{"formula": "tetragonal MgPt3Sb4Sr2", "sg": "No. 115", "xc": "r2SCAN meta-GGA", "colour CIELAB (L*)": 67, "colour CIELAB (a*)": 0.00, "colour CIELAB (b*)": -1, "colour CIELAB (C*)": 1}
{"formula": "monoclinic RuSc3Zr", "sg": "No. 12", "xc": "r2SCAN meta-GGA", "colour CIELAB (L*)": 77, "colour CIELAB (a*)": 1, "colour CIELAB (b*)": 3, "colour CIELAB (C*)": 3}
{"formula": "orthorhombic Al2Ga5Zn2", "sg": "No. 46", "xc": "r2SCAN meta-GGA", "colour CIELAB (L*)": 93, "colour CIELAB (a*)": 0.00, "colour CIELAB (b*)": -1, "colour CIELAB (C*)": 1}
{"formula": "Zn5Al4", "sg": "I4/mmm", "xc": "r2SCAN meta-GGA", "colour CIELAB (L*)": 89, "colour CIELAB (a*)": 0.00, "colour CIELAB (b*)": -8, "colour CIELAB (C*)": 8}
{"formula": "tetragonal CuGaGeTi", "sg": "No. 129", "xc": "r2SCAN meta-GGA", "colour CIELAB (L*)": 77, "colour CIELAB (a*)": -1, "colour CIELAB (b*)": -1, "colour CIELAB (C*)": 2}
{"formula": "orthorhombic Ca2RhSr", "sg": "No. 63", "xc": "r2SCAN meta-GGA", "colour CIELAB (L*)": 78, "colour CIELAB (a*)": 2, "colour CIELAB (b*)": 3, "colour CIELAB (C*)": 4}
{"formula": "Au6ZnBi", "sg": "P4/mmm", "xc": "r2SCAN meta-GGA", "colour CIELAB (L*)": 86, "colour CIELAB (a*)": 3, "colour CIELAB (b*)": 5, "colour CIELAB (C*)": 5}
{"formula": "orthorhombic Al2GaRhSc3Sn2", "sg": "No. 38", "xc": "r2SCAN meta-GGA", "colour CIELAB (L*)": 75, "colour CIELAB (a*)": 1, "colour CIELAB (b*)": -2, "colour CIELAB (C*)": 2}
{"formula": "monoclinic Ga3In2Sn", "sg": "No. 15", "xc": "r2SCAN meta-GGA", "colour CIELAB (L*)": 95, "colour CIELAB (a*)": 0.00, "colour CIELAB (b*)": -1, "colour CIELAB (C*)": 1}
{"formula": "orthorhombic Ca3Rh2Sn7", "sg": "No. 65", "xc": "r2SCAN meta-GGA", "colour CIELAB (L*)": 75, "colour CIELAB (a*)": 3, "colour CIELAB (b*)": -1, "colour CIELAB (C*)": 3}
{"formula": "tetragonal AlPd5Ta", "sg": "No. 123", "xc": "r2SCAN meta-GGA", "colour CIELAB (L*)": 82, "colour CIELAB (a*)": -3, "colour CIELAB (b*)": -4, "colour CIELAB (C*)": 5}
{"formula": "tetragonal AuMn7N2", "sg": "No. 123", "xc": "r2SCAN meta-GGA", "colour CIELAB (L*)": 73, "colour CIELAB (a*)": 1, "colour CIELAB (b*)": 1, "colour CIELAB (C*)": 1}
{"formula": "tetragonal RhSnSr", "sg": "No. 129", "xc": "r2SCAN+rVV10", "colour CIELAB (L*)": 74, "colour CIELAB (a*)": 8, "colour CIELAB (b*)": 4, "colour CIELAB (C*)": 9}
{"formula": "orthorhombic In4RhYb", "sg": "No. 51", "xc": "r2SCAN meta-GGA", "colour CIELAB (L*)": 83, "colour CIELAB (a*)": -1, "colour CIELAB (b*)": 2, "colour CIELAB (C*)": 2}
{"formula": "rhombohedral Ga2InLa4", "sg": "No. 166", "xc": "r2SCAN meta-GGA", "colour CIELAB (L*)": 79, "colour CIELAB (a*)": 1, "colour CIELAB (b*)": -4, "colour CIELAB (C*)": 4}
{"formula": "rhombohedral AgGeLi2", "sg": "No. 166", "xc": "r2SCAN meta-GGA", "colour CIELAB (L*)": 70, "colour CIELAB (a*)": 17, "colour CIELAB (b*)": 16, "colour CIELAB (C*)": 23}
{"formula": "trigonal AsAuBi", "sg": "No. 156", "xc": "r2SCAN meta-GGA", "colour CIELAB (L*)": 94, "colour CIELAB (a*)": 0.00, "colour CIELAB (b*)": 1, "colour CIELAB (C*)": 1}
{"formula": "orthorhombic LaPd2Si", "sg": "No. 63", "xc": "r2SCAN meta-GGA", "colour CIELAB (L*)": 72, "colour CIELAB (a*)": 4, "colour CIELAB (b*)": -3, "colour CIELAB (C*)": 4}
{"formula": "trigonal MgPd2SrZn2", "sg": "No. 164", "xc": "r2SCAN meta-GGA", "colour CIELAB (L*)": 90, "colour CIELAB (a*)": -3, "colour CIELAB (b*)": 19, "colour CIELAB (C*)": 20}
{"formula": "cubic Al16Pt7Zr6", "sg": "No. 225", "xc": "r2SCAN meta-GGA", "colour CIELAB (L*)": 76, "colour CIELAB (a*)": -5, "colour CIELAB (b*)": 0.00, "colour CIELAB (C*)": 5}
{"formula": "hexagonal GaPt", "sg": "No. 194", "xc": "r2SCAN meta-GGA", "colour CIELAB (L*)": 78, "colour CIELAB (a*)": 2, "colour CIELAB (b*)": 2, "colour CIELAB (C*)": 3}
{"formula": "tetragonal AlAuSn", "sg": "No. 129", "xc": "r2SCAN meta-GGA", "colour CIELAB (L*)": 85, "colour CIELAB (a*)": -1, "colour CIELAB (b*)": -3, "colour CIELAB (C*)": 3}
{"formula": "orthorhombic Cu4La3Zn4", "sg": "No. 71", "xc": "r2SCAN meta-GGA", "colour CIELAB (L*)": 83, "colour CIELAB (a*)": 1, "colour CIELAB (b*)": 6, "colour CIELAB (C*)": 6}
{"formula": "orthorhombic Rh3Te2", "sg": "No. 63", "xc": "r2SCAN meta-GGA", "colour CIELAB (L*)": 78, "colour CIELAB (a*)": 2, "colour CIELAB (b*)": -2, "colour CIELAB (C*)": 3}